Computed values

MnFeNi4Cu2N2 in I4/mmm by PBEsol (remark: not the ground state) => energy of mixing ΔE_mix (reference states: MnNi2CuN and FeNi2CuN, both in space group P4/mmm) 2.326 meV/atom, VRH Poisson's ratio 0.346, polycrystalline longitudinal sound velocity 5.921 km/s, aggregate shear-wave velocity VS 2.872 km/s, θD from elastic constants 442.6 K